At the HSEsol level, PdInCu [P2₁/m] shows an electronic density of states near the Fermi level (within about 0.2 eV) of 0.203 states/eV per atom.